DFT results

zinc-blende AlAs (F4̄3m, cubic), H–C complex (Hᵢ–C(As)), charge -2, C2v symmetry, local vibrational mode: the 7th highest of 14, mostly of atoms other than the defect's H and C | r2SCAN (remark: may lie within the host's longitudinal optical band) | kinetic energy distribution (KED) fraction for the more strongly contributing of 2 Al atoms located 1.98 Å from the defect C 0.23 | proportion of the vibrational mode's kinetic energy carried by an Al neighbour 1.98 Å away from the C of the defect (lesser share of 2 such neighbours) 0.23 | kinetic energy distribution (KED) fraction for the more strongly contributing of 2 Al atoms located 1.79 Å from the defect H 0.20 | proportion of the vibrational mode's kinetic energy carried by an Al neighbour 1.79 Å away from the H of the defect (lesser share of 2 such neighbours) 0.20
cubic BAs, H–C complex (Hᵢ–C(As)), charge -1, C3v symmetry, local vibrational mode: the highest of 7 found about its light atoms, mainly a stretch of B-H | r2SCAN (remark: further local modes may be missing) | proportion of the vibrational mode's kinetic energy localised on the hydrogen of the defect 0.91 | fractional contribution to the mode kinetic energy from a B neighbour 1.21 Å away from the H of the defect 0.09 | angle of the mode eigenvector to a ⟨111⟩ axis at the defect's hydrogen atom 0 degrees
cubic Y₂O₃, H–Zr complex (Hᵢ–Zr(Y)), charge -1, C1 symmetry, local vibrational mode: the highest of 3 | r2SCAN | proportion of the vibrational mode's kinetic energy localised on the hydrogen of the defect 0.98 | angle of the mode eigenvector to a ⟨110⟩ axis at the defect's hydrogen atom 6 degrees
wurtzite GaN (P6₃mc, hexagonal), Mn–B complex (Mn(Ga)–B(Ga)), charge +1, C1 symmetry, local vibrational mode: the 2nd highest of 10 | r2SCAN (remark: may lie within the host's longitudinal optical band) | proportion of the vibrational mode's kinetic energy localised on the boron of the defect 0.36 | kinetic energy distribution (KED) fraction for the more strongly contributing of 2 N atoms located 1.65 Å from the defect B 0.15 | proportion of the vibrational mode's kinetic energy carried by an N neighbour 1.65 Å away from the B of the defect (lesser share of 2 such neighbours) 0.12 | fraction of the mode's kinetic energy on one N atom 1.67 Å from the defect B atom 0.06 | polar angle θ of the displacement relative to c (defect B) 11 degrees